crystal	functional	remark	energy of mixing from Al and Ti in the Fm-3m structure [meV/atom]
L12 titanium trialuminide	GGA-PBE	doubtful: the cell and its end members may not have kept one structure	-387.2